{"formula": "Al2PAs", "sg": "Pmn21", "xc": "LDA", "remark": "doubtful", "effective mass of electrons [m₀]": 0.33}
{"formula": "monoclinic TiSi2O6", "sg": "C2", "case": "neutral silicon-on-titanium antisite defect (SiTi), vs. pure elements, 36 atoms/cell", "xc": "r2SCAN+rVV10", "formation energy E_f [eV]": 0.5}
{"formula": "(11-20) rhombohedral ordered Ga0.25Al0.75Sb surface", "sg": "R3m", "case": "11.0 Å thick film", "xc": "GGA-PBE", "calculated smallest direct gap [eV]": 0.819}
{"formula": "hexagonal Al7Mg", "sg": "P-6m2", "xc": "MACE-MPA-0 (machine-learned potential)", "compression modulus [GPa]": 71}
{"formula": "HfTi2NbN4", "sg": "C2/m", "case": "Zr substituting for Hf, 25% Zr", "xc": "r²SCAN", "remark": "doubtful: the cells may differ in a second way, such as a distortion that only some of them made, so their differences needn't come from the stated change", "unit cell dimension a [angstrom]": 10.26, "lattice constant b [angstrom]": 3.066, "c [angstrom]": 5.384, "relative change in volume per atom [%]": 0.367}
{"formula": "1T-VS2", "sg": "P-3m1", "case": "tellurium dopant on a sulfur site (Te_S), 1 out of 18", "xc": "vdW-DF-cx", "remark": "doubtful: it includes the strain energy of another functional's geometry", "substitution energy [eV]": 1.3}
{"formula": "B27-TiB", "case": "neutral boron vacancy defect (VB), 32-atom host supercell", "xc": "r²SCAN", "maximum host-atom displacement [angstrom]": 0.181}
{"formula": "tetragonal Au4Ti", "sg": "I4/m", "case": "vanadium dopant on a titanium site, with 25% vanadium", "xc": "GGA-PBE", "near-Fermi-level density of states (DOS, window half-width ≈ 0.4 eV) [states/eV per atom]": 0.562, "spin polarization around the Fermi energy [%]": 28.34, "total magnetic moment per cell [μ_B]": 2.084, "highest spin moment of any atom [μ_B]": 2.050}
{"formula": "(110) zinc-blende InN surface", "case": "7.1 Å thick film", "xc": "LDA", "calculated smallest direct gap [eV]": 0.683, "expt.": "bulk InN (zincblende, F-43m): band gap 0.61 eV (direct)"}
{"formula": "TaNb3O8", "sg": "Cmmm", "xc": "SevenNet-l3i5 (machine-learned potential)", "lowest ω_opt(Γ) (< 0 if imaginary) [1/cm]": 63.15}
{"formula": "Fe2AsI", "sg": "P4mm", "case": "sheet, 1 layer", "xc": "LDA", "remark": "doubtful: it includes the strain energy of another functional's geometry", "formation energy [eV atom⁻¹]": 0.1}
{"formula": "rhombohedral GaAl3In2Y2O12", "sg": "R3", "xc": "r²SCAN", "effective mass of electrons [m₀]": 0.37}
{"formula": "SnS2", "sg": "I-42d", "case": "(110) surface, 5.7 Å film", "xc": "RPBE+D3", "ionization energy [eV]": 5.8, "expt.": "SnS2 (P-3m1): ionisation energy 6.44 eV (single crystal, 300 K, slight surface contamination, possible band bending, XPS)"}
{"formula": "monoclinic MoW3SeS5Te2", "sg": "Pm", "xc": "PW91", "remark": "doubtful: it includes the strain energy of another functional's geometry", "formation energy [eV atom⁻¹]": -0.6}
{"formula": "Li3Ag3Cl5Br", "sg": "P3m1", "case": "Au substituting for Ag (site 1 of 3), 1 in 9", "xc": "GGA-PBEsol", "calculated max. energy gap near EF [eV]": 0.997, "calculated energy separation between the highest filled and lowest empty states [eV]": 0.997}
{"formula": "(010) monoclinic HgCd3S2Se2 surface", "sg": "Cm", "case": "6.5 Å thick film", "xc": "GGA-PBE", "specific surface energy [J/m2]": 0.2}